Simulation summary

formula  symmetry  case  lab value  functional  remark  result
rock-salt ZrN(001) surface  -  9.2 Å thick layer  -  RPBE  -  surface formation energy 1.4 J m-2
triclinic BiSbTe3  P1  neutral Bi_{Sb} defect (site 3 of 3), 30-atom supercell, referenced to the pure elements  -  r²SCAN+D3(BJ)  doubtful: it includes the strain energy of another functional's geometry  defect formation enthalpy ΔH_f -0.3 eV
trigonal ScInGa2Se6  P-3m1  neutral Ga_{Sc} defect, calculated in a cell of 40 atoms  -  LDA  -  mean density of states in a window of roughly ±0.4 eV centred on E_F 0.290 states/eV per atom
Ga2AlPAs2  P3m1  Si substituting for Ga (next to 4 As), 25% Si  -  TASK  -  calculated largest energy gap near the Fermi level 0.465 eV; calculated energy gap between occupied and unoccupied states 0.000 eV
orthorhombic SbSeI  Pnma  -  formation enthalpy = -22.3 kcal/mol (vapour pressure measurement)  LDA  doubtful: it includes the strain energy of another functional's geometry  formation energy -0.6 eV atom⁻¹
FeB-type TiB(001) surface  -  6.7 Å thick layer  -  LDA  -  mean nearest-neighbour (NN) spacing 1.985 angstrom; vertical distance between the film's topmost and bottommost nuclei 5.605 angstrom; smallest interatomic separation 1.708 angstrom
orthorhombic InGa2P2As(100) surface  Imm2  8.1 Å thick layer  -  PBE  -  conduction band minimum below the vacuum level 3.9 eV
trigonal NbTiN2(10-10) surface  P-3m1  7.6 Å thick layer  -  r2SCAN  -  work function φ 4.0 eV